{"formula": "SrCaMgAsSb", "sg": "Cmc2₁", "xc": "HSE06", "calculated band gap Eg [eV]": 1.58}
{"formula": "CaCrO₃", "sg": "Pnma", "xc": "vdW-DF-C09", "remark": "not the ground state", "calculated band gap Eg [eV]": 0.00}